Computed values

Crystal  Method  Remark  Result
gallium nitride/a-Si0.7B0.3O1.85 interface  dielectric-dependent PBE0  a learned potential made the glass  computed insulator gap 10.3 eV
manganese bismuth (10-10) [P63/mmc]/gold(110) [Fm-3m]  r²SCAN+rVV10  -  work of separation 1.70 J/m²; shortest distance across 2.69 Å; contact potential -0.617 eV